First-principles data

[r²SCAN+SOC] Y2HfP3 (space group No. 139), (001) slab, 16.3 Å slab: electronic DOS in a window of about ±0.2 eV centered on the Fermi energy = 0.283 states/eV per atom
[DFT (PBEsol)] ScPtSn (space group P63mc), (10-10) surface, 7.8 Å film: electronic DOS in a window of about ±0.2 eV centered on the Fermi energy = 0.848 states/eV per atom
[DFT-LDA] MnRh2Ga (space group Fm-3m), (110) surface, 6.3 Å film: electronic DOS in a window of about ±0.2 eV centered on the Fermi energy = 0.836 states/eV per atom, maximum atom-resolved spin moment = 3.975 μB
[DFT (PBEsol)] Au3Sn2Sb, (110)-cut slab, ~13 Å thick, indexed on the ordered crystal's axes, outermost Sn replaced by Ge (remark: doubtful): electronic DOS in a window of about ±0.2 eV centered on the Fermi energy = 0.411 states/eV per atom
[DFT-LDA] SiTe (space group R-3m): electronic DOS in a window of about ±0.2 eV centered on the Fermi energy = 0.116 states/eV per atom
[HSE06 hybrid DFT] BaRh2Zn2 (space group I4/mmm), (100) surface, 4.5 Å film (remark: doubtful): electronic DOS in a window of about ±0.2 eV centered on the Fermi energy = 0.418 states/eV per atom
[vdW-DF-cx] Mo2RhNi (space group Pmmm), (110) surface, 6.6 Å film: electronic DOS in a window of about ±0.2 eV centered on the Fermi energy = 1.174 states/eV per atom
[r2SCAN meta-GGA] Ta3CSe3 (space group R-3), sheet, 1 layer (remark: doubtful: the average over energy may be far from the value at the Fermi level itself, and can even change the other way): electronic DOS in a window of about ±0.2 eV centered on the Fermi energy = 0.361 states/eV per atom
[DFT-LDA] In3Ga2PSb4 (space group Imm2): electronic DOS in a window of about ±0.2 eV centered on the Fermi energy = 0.042 states/eV per atom
[r2SCAN meta-GGA] FePt2Ni6 (space group No. 12): electronic DOS in a window of about ±0.2 eV centered on the Fermi energy = 0.879 states/eV per atom, degree of spin polarisation around EF = -65.21 %, maximum atom-resolved spin moment = 3.203 μB
[HSE06 hybrid DFT] NbAu2 (space group No. 191), (10-10) slab, 12.0 Å slab: electronic DOS in a window of about ±0.2 eV centered on the Fermi energy = 0.609 states/eV per atom
[optB88-vdW] HfTaS3Se (space group No. 6): electronic DOS in a window of about ±0.2 eV centered on the Fermi energy = 0.356 states/eV per atom
[DFT-LDA] TiAl3, (111) film, about 9 Å thick, with Ir for the outermost Al: electronic DOS in a window of about ±0.2 eV centered on the Fermi energy = 0.765 states/eV per atom
[r²SCAN-L] NbVFe2 (space group No. 123): electronic DOS in a window of about ±0.2 eV centered on the Fermi energy = 0.727 states/eV per atom, Fermi-surface average of vF = 3.469 10⁵ m/s, degree of spin polarisation around EF = -25.92 %, maximum atom-resolved spin moment = 0.455 μB
[SOGGA] ScAuIn (space group No. 194), (10-10) slab, 16.5 Å slab: electronic DOS in a window of about ±0.2 eV centered on the Fermi energy = 0.611 states/eV per atom
[optB88-vdW] CaPdAs2 (space group No. 63), (001) slab, 9.3 Å slab: electronic DOS in a window of about ±0.2 eV centered on the Fermi energy = 0.549 states/eV per atom
[r2SCAN meta-GGA] Mn2Hg5, (100)-cut slab, ≈10 Å thick, Hg → Cd substitution at the outermost Hg sites: electronic DOS in a window of about ±0.2 eV centered on the Fermi energy = 0.432 states/eV per atom, degree of spin polarisation around EF = -21.98 %, maximum atom-resolved spin moment = 4.134 μB
[BLYP] Ta3WMo8 (space group No. 71), (001) slab, 14.3 Å slab: electronic DOS in a window of about ±0.2 eV centered on the Fermi energy = 0.723 states/eV per atom
[vdW-DF-cx] Ca2ScO3, (001)-cut slab, ≈10-Å-thick layer, film plane {110} in the underlying cubic frame: electronic DOS in a window of about ±0.2 eV centered on the Fermi energy = 0.329 states/eV per atom
[vdW-DF3-opt1] Ti4AgAl5 (space group P4/mmm), (110) surface, 8.0 Å film: electronic DOS in a window of about ±0.2 eV centered on the Fermi energy = 0.905 states/eV per atom
[MS-PBEl] ordered LaIn0.5Ga0.5 (space group No. 123): electronic DOS in a window of about ±0.2 eV centered on the Fermi energy = 0.574 states/eV per atom, Fermi-surface average of vF = 3.578 10⁵ m/s
[r2SCAN meta-GGA] CrB-type manganese monoboride, (001) slab, 8.8 Å slab: electronic DOS in a window of about ±0.2 eV centered on the Fermi energy = 0.343 states/eV per atom, degree of spin polarisation around EF = -3.74 %, maximum atom-resolved spin moment = 3.134 μB
[r²SCAN+rVV10] MgMn2Rh3 (space group P4/mmm): electronic DOS in a window of about ±0.2 eV centered on the Fermi energy = 0.900 states/eV per atom, degree of spin polarisation around EF = 61.88 %, maximum atom-resolved spin moment = 3.768 μB
[vdW-DF3-opt1] CaZrIr2Al (space group No. 119), (100) slab, 8.4 Å slab: electronic DOS in a window of about ±0.2 eV centered on the Fermi energy = 0.551 states/eV per atom